{"formula": "CsScH2As2O8", "sg": "P21/c", "xc": "HSE06", "calculated minimum vertical gap between the valence and conduction bands [eV]": 6.01, "calculated SOC-corrected band gap [eV]": 6.01}
{"formula": "Bi(IO3)3", "sg": "P21/c", "xc": "r²SCAN", "calculated minimum vertical gap between the valence and conduction bands [eV]": 3.44, "calculated SOC-corrected band gap [eV]": 3.12}
{"formula": "PbTeO4", "sg": "C2/c", "xc": "HSE06", "calculated minimum vertical gap between the valence and conduction bands [eV]": 3.24, "calculated SOC-corrected band gap [eV]": 3.09, "calculated smallest same-k valence-to-conduction gap with SOC [eV]": 3.16}
{"formula": "Bi3Se4Br", "sg": "C2/m", "xc": "HSE06", "calculated minimum vertical gap between the valence and conduction bands [eV]": 1.60, "calculated SOC-corrected band gap [eV]": 1.01, "calculated smallest same-k valence-to-conduction gap with SOC [eV]": 1.04}
{"formula": "Ba4InReO8", "sg": "Cmmm", "xc": "r²SCAN", "calculated minimum vertical gap between the valence and conduction bands [eV]": 0.42, "calculated SOC-corrected band gap [eV]": 0.32}
{"formula": "MgCuP", "sg": "P63mc", "xc": "HSE06", "calculated minimum vertical gap between the valence and conduction bands [eV]": 1.21, "calculated SOC-corrected band gap [eV]": 0.98}
{"formula": "LaOS", "sg": "I4/mmm", "xc": "r²SCAN", "calculated minimum vertical gap between the valence and conduction bands [eV]": 2.20}
{"formula": "FeUH6", "sg": "C2/m, monoclinic", "xc": "HSE06", "calculated minimum vertical gap between the valence and conduction bands [eV]": 2.39}